Calculated properties

DFT (PBE) run on CuPt-ordered InGaSb2 (R3m), (11-20) surface, 9.1 Å film finished: surface energy σ = 0.36 J/m2
PET-OMAD-S (machine-learned potential) run on Cd3ZnTeSe3 (R3m) finished: ΔEf = -0.52 eV/atom
DFT (PBE) run on D022 zirconium trialuminide (I4/mmm), substitutional gallium on the aluminum site (Ga_Al) (site 2 of 2), on 1 of 27 sublattice sites finished: substitutional energy = 0.02 eV
r2SCAN+D3(BJ) run on WSeTe (R3m) finished: computed energy gap = 0.99 eV
PBE+D3(BJ) run on Cd3ZnSe4 (P-43m), Sb substituting for Se, 1 in 16 (remark: doubtful: it includes the strain energy of another functional's geometry) finished: substitutional energy = 2.33 eV
rev-vdW-DF2 run on Sn3SSe5 (Cm) finished: me* = 0.32 m₀
DFT-LDA run on Nb4S3Se5 (P3m1), Cl substituting for Se (site 5 of 5), 1 in 15 (remark: doubtful: it includes the strain energy of another functional's geometry) finished: substitutional energy = -1.11 eV
DFT (PBEsol) run on Cd2SnSSe2 (P3m1), substitutional gallium on the cadmium site (Ga_Cd) (next to 6 Se), doped with 12.5% gallium finished: DOS within ~0.4 eV of EF = 0.157 states/eV per atom
revPBE run on NiAs-type palladium antimonide, (10-10) surface, 10.5 Å thick film finished: work function φ = 4.40 eV
PBE+D3(BJ) run on W2SSe3 (C2/m), 2D sheet, 2L finished: electron affinity = 3.92 eV
DFT (PBE) run on AlIn2GaTe4 (I222) (remark: doubtful: it includes the strain energy of another functional's geometry) finished: ΔH_mix relative to In3GaTe4 (I-42m) and Al3GaTe4 (I-42m) = 65.30 meV per atom
r2SCAN meta-GGA run on LaYP2O8 (I-4m2), neutral missing phosphorus atom (v_P) (site 1 of 2), 36 atoms/cell finished: average displacement of first-nearest-neighbor atoms away from the defect site = -0.291 Å, largest host-atom relaxation distance = 1.512 Å